Computed values

SrMgSe2 (P4/mmm); GLLB-SC; calculated E_gap: 2.90 eV
MoGeSi (I4mm); PBEsol; V/N: 14.1 A^3/atom
K2TaNbO6 (Fm-3m), point defect Na_K, 1 in 8; mBJ; calculated largest eigenvalue gap in the neighborhood of the Fermi level: 2.950 eV; calculated energy gap between occupied and unoccupied states: 2.950 eV [experimental value: undoped KTa0.5Nb0.5O3 (alloy): band gap 3.6 eV]
ZnTe, point defect F_i[0], 32-atom cell, from the pure elements; PBE; defect formation enthalpy ΔH_f: -1.61 eV
ordered HgSe0.25S0.75 (P-43m); RPBE+D3; HgS–HgSe mixing energy (F-43m endmembers as reference): 3.601 meV atom⁻¹
HfZr3Sn4Te16, free-standing 2D crystal; LDA; formation energy per atom: -0.36 eV per atom
CsCl-type LiHg (Pm-3m), neutral H interstitial, 32-atom cell; PBEsol; maximum host-atom displacement: 0.299 angstrom
Rb3PtO2(100) surface (P4_2/mnm), 13.0 Å film; PBE; E_surf: 0.37 J m⁻²
Au3Y3SeS5 (R3); PBE; crystallographic density D_x: 6.031 g/cm^3; mean nearest-neighbour distance: 2.599 angstrom; cell parameter a: 7.734 angstrom; unit-cell parameter c: 17.49 angstrom; mean interatomic distance between sulfur and its 4 nearest neighbouring atoms: 2.639 angstrom; mean interatomic distance between selenium and its 4 nearest neighbouring atoms: 2.736 angstrom
Sc2SeTe2, free-standing 2D crystal; HSE03; electron affinity χ: 4.44 eV
antifluorite Na2Se (Fm-3m), (110) surface, 19.4 Å film; PBEsol; calculated direct gap E_g,dir: 1.997 eV
BSbO4 (I-4), point defect v_B[0], 24-atom cell; HSE06; calculated largest eigenvalue gap in the neighborhood of the Fermi level: 1.027 eV; calculated energy gap between occupied and unoccupied states: 0.938 eV; total magnetic moment per cell: 3 Bohr magnetons; highest spin magnetic moment among all atomic sites: 0.615 Bohr magnetons